- Li2CdCl4 (Imma): r2SCAN+rVV10 crystal density 3.02 g cm⁻³, energy relative to competing phases 5 meV/atom, cohesive energy per atom 3.23 eV per atom
- trigonal FeIrBr6 (P-31c, trigonal): r2SCAN+rVV10 total magnetic moment per atom 0.00 μB/atom
- tetragonal Hf3Tc2Pt (P4/mmm, tetragonal): r2SCAN calculated E_gap 0.00 eV
- triclinic Ga15Sn8TaO32 (P1, triclinic): r2SCAN ΔEf -1.81 eV per atom
- La2MgRuO6 (R-3), interstitial He: r2SCAN binding energy of an extra helium atom to the host lattice -1.96 eV, relaxation volume of one He interstitial 7.7 Å3, change in total magnetic moment of the cell on adding one He atom 0.00 Bohr magnetons
- MgZnTe2 (P-4m2), (112) surface: r2SCAN+rVV10 ionization potential 5.75 eV
- orthorhombic MnNiP2 (Pmc2_1, orthorhombic), spin-paired calculation: r2SCAN crystal density 6.30 g cm⁻³, cohesive energy per atom 4.10 eV per atom, electronic DOS g(EF) 0.712 per eV per atom
- hexagonal CsK4CuAs2 (P6_3/mmc, hexagonal), temperature: 1200: PET-MAD, by heating in classical dynamics transition temperature Ttr for the first symmetry change of the mean structure (uMLIP molecular dynamics) 1088 K
- L-LiTa3O8: DD-r2SCANH with spin-orbit coupling calculated E_gap 5.99 eV
- rhombohedral aluminum monoselenide (R-3m, rhombohedral): r2SCAN energy separation between the CBM and the opposite-spin conduction band edge 0.00 eV, vertical energy gap from the conduction band edge to the next band up 1.33 eV, minimum splitting between the top two valence bands near the VBM 1.42 eV, hole effective mass in the lightest direction 0.19 m0, maximum eigenvalue of the hole effective-mass tensor 2.64 m0, absolute VBM offset between spin channels 0.00 eV
- triclinic Hf7SnO16 (01-1) (P1, triclinic): r2SCAN surface energy σ 1.44 J/m²
- monoclinic Zn16Si7CO40 (22-1) (Cm, monoclinic): r2SCAN surface energy σ 0.71 J/m²
- orthorhombic BaY2NiO5 (Immm, orthorhombic): r2SCAN total magnetic moment per atom 0.00 μB/atom
- Mn2SiO4 (Pnma): r2SCAN+U average linear thermal expansion coefficient at room temperature from r2SCAN+U in the full quasi-harmonic approximation 9.0 10⁻⁶/K, fraction of the positive contribution to thermal expansion canceled by modes with negative Grüneisen parameters at room temperature (r2SCAN+U) 0.00 %
- trigonal Zn16H (P3m1, trigonal), spin-paired calculation: r2SCAN crystal density 7.24 g cm⁻³, cohesive energy per atom 1.45 eV per atom, electronic DOS g(EF) 0.147 per eV per atom
- monoclinic BiZn16Al15O16N16 (Cm, monoclinic): r2SCANh total magnetic moment per atom 0.00 μB/atom
- cubic Ti3AlC (100) (Pm-3m, cubic): RPBE adsorption energy of atomic hydrogen at the GGA-RPBE level -0.71 eV
- orthorhombic BeSiN2 (Pna21): r2SCAN compression modulus 236 GPa
- GdYAl4 (F-43m), (211) surface: r2SCAN surface energy σ 1.40 J/m²
- HfAs2 (Pnma): r2SCAN total magnetic moment per atom 0.00 μB/atom
- triclinic BaLaZnRuO6 (P1, triclinic): HSE06 calculated direct band gap 2.68 eV
- LaPt2Zn4 (P42/mnm): r2SCAN crystal density 10.67 g cm⁻³, energy relative to competing phases -42 meV/atom, cohesive energy per atom 3.77 eV per atom, electronic DOS g(EF) 0.40 per eV per atom
- Sc3ZrON3 (I-43m), no spin: r2SCAN ΔEf -2.39 eV per atom
- Rb16Li8InAl7H48 (C2/m): r2SCANh calculated E_gap 3.42 eV